DFT results

We ran harmonic transition-state theory on r2SCAN+rVV10//rev-vdW-DF2 on the reaction HCOOH* → HCO* + OH* on Mo(110) precovered with 1.7 PhEt per nm² (1.75 nm² cell, PhEt: ethylbenzene) (remark: the same calculation in rev-vdW-DF2 missed its lab check on clean surfaces' barriers; the search may have missed a lower arrangement of the layer; any barrier to entering the layer is left out) and found that its log10 of the reaction probability per collision from the gas (300 °C, if the layer doesn't block it) is 0.0.
When the dissociation of adsorbed NH3 into adsorbed NH2 and H on Ru(0001) at an EtCp precoverage of 1.3 nm⁻² (periodic surface cell of 1.59 square nanometres) is calculated with harmonic transition-state theory on RPBE//rev-vdW-DF2 (remark: any barrier to entering the layer is left out), the log10 of the reaction probability per collision from the gas (300 °C, if the layer doesn't block it) is -10.2.
When the reaction Rh(acac)(CO)2* → Rh(acac)(CO)* + CO* on Rh(111) precovered with 10.2 O per nm² (1.57 nm² cell, acac: acetylacetonate) is calculated with harmonic transition-state theory on optB88-vdW//rev-vdW-DF2 (remark: the same calculation in rev-vdW-DF2 missed its lab check on clean surfaces' barriers; any barrier to entering the layer is left out; DFT didn't follow the whole path; may be too fast, as any rise to the separated fragments isn't counted), the log10 of the reaction probability per collision from the gas (300 °C, if the layer doesn't block it) is 0.0.